Within r2SCAN+rVV10, a sheet of 1T-titanium diselenide (4L) is found to have a vacuum work function of 5.5 eV.
Within PBE, the NiPd(101̄0) surface in P3̄m1 (slab thickness = 7.0 Å) is found to have a vacuum work function of 5.0 eV.
Cd substituting for Bi in a sheet of BiSbSeTe2 (1 in 4) was studied in LDA (remark: doubtful), where its vacuum work function equals 5.3 eV.
Within PBE, the trigonal strontium digermanide(112̄0) surface (slab thickness = 8.4 Å) is found to have a vacuum work function of 3.5 eV.
Within r²SCAN, the HfTiSi₂(100) surface in Pmn2₁ (slab thickness = 7.4 Å) is found to have a vacuum work function of 3.8 eV.
Within LDA, the AgCuO₂(010) surface in C2/m (slab thickness = 8.5 Å) is found to have a vacuum work function of 5.0 eV.
The (100) surface of TiAl3-type Pd3In in I4/mmm (4.1 Å film) was studied in PBEsol, where its vacuum work function equals 4.8 eV.
A sheet of ZrTaS₄ in P2/m (1-layer-thick film) was studied in LDA, where its vacuum work function equals 5.5 eV.
the TiAl₄(001) surface in Immm (slab thickness = 21.1 Å) was studied in PBE, where its vacuum work function equals 4.6 eV.
A sheet of TiSSe was studied in rev-vdW-DF2 (remark: doubtful), where its vacuum work function equals 5.6 eV.
A (11-20) film of MgLu (about 10 Å thick, with Sc for the outermost Lu) was studied in PW91, where its vacuum work function equals 2.6 eV.
Within PBEsol, the (100) surface of WP2 in C2/m (11.1 Å film) is found to have a vacuum work function of 4.7 eV.
the PtAg₃(111) surface in Pm3̄m (slab thickness = 4.6 Å) was studied in PBEsol, where its vacuum work function equals 5.1 eV.
Within LDA, the ditantalum nitride(110) surface in I4₁/amd (slab thickness = 7.7 Å) is found to have a vacuum work function of 3.4 eV.
Within PBE, the PtNiGeSi(100) surface in Pmn2₁ (slab thickness = 3.5 Å) is found to have a vacuum work function of 4.8 eV.
Within PBEsol+SOC, the SnCSi₆(112̄0) surface in R3m (slab thickness = 11.2 Å) is found to have a vacuum work function of 4.2 eV.